MoSe2(0001) on top of ZnO(0001)B, lattice match 2 / r2SCAN+rVV10 / ideal work of separation 0.642 J m-2 / shortest nearest-neighbor distance across the interface 2.74 Å
CaSe(100) contacted by Co2MnGa(100) / r2SCAN+rVV10 with HSE06 band edges (remark: this method failed a lab check: a barrier's change between two metals on one substrate) / barrier height ΦBn 0.619 eV / barrier height ΦBp 2.23 eV
F-43m SiC(110) on Fm-3m SrO(100), fit 2 / r2SCAN+rVV10 with HSE06 band edges / valence band discontinuity ΔEv (positive if higher in SiC) 1.28 eV / conduction band discontinuity ΔEc (positive if higher in SiC) -1.28 eV
film of Ir3Zr on SiO2 / r2SCAN with HSE06 band edges (remark: a learned potential made the glass; doubtful) / barrier height ΦBp 4.91 eV
MgTi2O5(001) on top of Nd2O3(0001) / r2SCAN+rVV10 / ideal work of separation 1.77 J m-2 / shortest nearest-neighbor distance across the interface 1.83 Å / interface dipole Δ 0.647 eV
cubic C(100) covered by KO(110) / r2SCAN+rVV10 with HSE06 band edges / valence band discontinuity ΔEv (positive if higher in KO) -0.547 eV / conduction band discontinuity ΔEc (positive if higher in KO) -1.61 eV
I4/mmm VNi3(101) on F-43m CdSe(110) / r2SCAN+rVV10 (remark: this method failed a lab check: work of separation) / ideal work of separation 2.55 J m-2
CrSb(10-10) on top of Ru2Si(001) / r2SCAN+rVV10 / ideal work of separation 2.85 J m-2 / shortest nearest-neighbor distance across the interface 2.53 Å / CPD 0.428 eV
C2/m CuAl(10-1) on P63/mmc Pm(0001) / r2SCAN+rVV10 / ideal work of separation 2.72 J m-2 / shortest nearest-neighbor distance across the interface 2.81 Å / CPD 1.21 eV
Ti3Pt on amorphous Al2O3 / r²SCAN (remark: a learned potential made the glass; this method failed a lab check: effective work function on HfO₂) / gate electrode EWF 3.80 eV
interface between TiN(001) and rutile-structured TiO2(110) / r2SCAN+rVV10 / interfacial separation 2.06 Å
Nb3Pt(100) on top of Sb2Se3(100) / r2SCAN+rVV10 / shortest nearest-neighbor distance across the interface 2.46 Å / interface dipole Δ -0.535 eV
Pt(100) on top of Sc2S3(111) / r2SCAN+rVV10 / shortest nearest-neighbor distance across the interface 2.29 Å / interface dipole Δ 0.303 eV
CaTi2O4(001) on top of MgO(100) / r2SCAN+rVV10 (remark: this method failed a lab check: work of separation) / ideal work of separation 1.31 J m-2
ordered MgGeAs0.5P1.5 [C2, monoclinic] / an estimate of the branch point (r2SCAN) / EBP − E_VBM 0.52 eV
I-4 Ni3P(110) on I4/mmm Sr4P2O(110) / r2SCAN+rVV10 (remark: this method failed a lab check: work of separation) / ideal work of separation 1.17 J m-2
GaN covered by Al0.9Ho0.1O1.5 / r2SCAN with hybrid band edges (remark: a learned potential made the glass; 4f levels left out) / hole barrier height 1.51 eV
Bi2Ir2O7(111) on top of Pd(111) / r2SCAN+rVV10 / ideal work of separation 2.40 J m-2 / shortest nearest-neighbor distance across the interface 2.09 Å / CPD -1.45 eV
SrHfO3(010) on top of Ge(100) / r2SCAN+rVV10 / ideal work of separation 1.14 J m-2 / shortest nearest-neighbor distance across the interface 1.87 Å / interface dipole Δ -1.12 eV
LiGa(100) on top of PtGeSe(010) / r2SCAN+rVV10 / shortest nearest-neighbor distance across the interface 2.42 Å / interface dipole Δ -1.73 eV
WS2(0001) on top of BeO(10-10), lattice match 3 / r2SCAN+rVV10 / ideal work of separation 0.381 J m-2 / shortest nearest-neighbor distance across the interface 3.13 Å / interface dipole Δ 0.107 eV
Li(100) on top of t-ZrO2(001), lattice match 4 / r2SCAN+rVV10 (remark: this method failed a lab check: work of separation) / ideal work of separation 1.23 J m-2
MgO(100) contacted by Mo3Al2C(100) / r2SCAN+rVV10 with HSE06 band edges (remark: this method failed a lab check: a barrier's change between two metals on one substrate) / barrier height ΦBn 2.50 eV / barrier height ΦBp 4.19 eV
Ba2ZnO3(001) on top of Ge(100) / r2SCAN+rVV10 / ideal work of separation 1.26 J m-2 / shortest nearest-neighbor distance across the interface 1.87 Å / interface dipole Δ -2.29 eV